Formula	Case	Method	Remark	Result
fluorinated monoclinic HfO2(001), with 7.6 bridging F per nm²	C atom (bonded to H and 2 C) of intact adsorbed acetylacetone (enol), coverage 0.95 per nm²	r2SCAN ΔSCF on r2SCAN+rVV10 geometries	not checked against measurements; one of several forms of this termination; the surface is metastable, as it has a lower form	C 1s binding energy shift relative to C bonded to H and 2 C in gas-phase acetylacetone 0.63 eV; initial-state part of the C 1s shift (relative to C bonded to H and 2 C in gaseous Hacac) 1.62 eV; final-state (screening) part of the C 1s shift (relative to C bonded to H and 2 C in gaseous Hacac) -0.99 eV
hydroxylated α-Al₂O₃(0001) surface with 15.3 bridging OH groups per nm²	C atom (in C10H24N3W; bonded to N and 3 C; one of 2 alike) of the adsorbed product of the step O-H* + W(NtBu)2(NMe2)2 → O-W(NtBu)2(NMe2)* + HNMe2, surface concentration Γ = 0.73 nm⁻²	HSE06 ΔSCF on r2SCAN+rVV10 geometries	not checked against measurements; the product may have lower forms	core-level C 1s binding-energy shift (relative to C bonded to N and 3 C in gaseous W(NtBu)2(NMe2)2) -1.32 eV
hydroxylated α-cristobalite SiO₂(101) (single silanols, 4.9 OH/nm²)	C atom (in C3NiO3; bonded to O and Ni; one of 3 alike) of the adsorbed product of the step Ni(CO)4 → Ni(CO)3* + CO, surface concentration Γ = 0.61 nm⁻²	HSE06 ΔSCF on r2SCAN+rVV10 geometries	not checked against measurements; the product may have lower forms; less sure, as electrons probably drifted into a level that the hole pulls down	change in carbon 1s binding energy from that of carbon bonded to oxygen and nickel in Ni(CO)₄ vapor -1.07 eV
hydroxylated monoclinic ZrO2(-111), with 4.5 bridging OH per nm²	C atom (bonded to H, O and C, and to O of the surface) of intact adsorbed butanal, coverage 0.75 per nm²	PBEsol ΔSCF on r2SCAN+rVV10 geometries	not checked against measurements; a bond of the surface opens	core-level C 1s binding-energy shift (relative to C bonded to H, O and C in gaseous butanal) -1.33 eV
Ru(0001), with a quarter layer of O in hcp hollows (2×2)	C atom (bonded to 3 H and C; C-C 1.51 Å) of intact adsorbed Hf(NEtMe)4, coverage 0.57 per nm²	r2SCAN ΔSCF on r2SCAN+rVV10 geometries	not checked against measurements	core-level C 1s binding-energy shift (relative to C bonded to 3 H and C in gaseous Hf(NEtMe)4, after adding the adsorbate-free surface's work function) -0.32 eV; initial-state part of the C 1s shift (relative to C bonded to 3 H and C in gaseous Hf(NEtMe)4, after adding the adsorbate-free surface's work function) 2.19 eV; final-state (screening) part of the C 1s shift (relative to C bonded to 3 H and C in gaseous Hf(NEtMe)4, after adding the adsorbate-free surface's work function) -2.51 eV
adsorbate-free Cu(111)	C atom (bonded to H and 2 C; one of 2 alike) of intact adsorbed InCp, surface concentration Γ = 1.14 nm⁻²	r2SCAN ΔSCF on r2SCAN+rVV10 geometries	not checked against measurements	core-level C 1s binding-energy shift (relative to C bonded to H, 2 C and In in gaseous InCp, after adding the adsorbate-free surface's work function) -0.68 eV; initial-state part of the C 1s shift (relative to C bonded to H, 2 C and In in gaseous InCp, after adding the adsorbate-free surface's work function) 1.16 eV; final-state (screening) part of the C 1s shift (relative to C bonded to H, 2 C and In in gaseous InCp, after adding the adsorbate-free surface's work function) -1.84 eV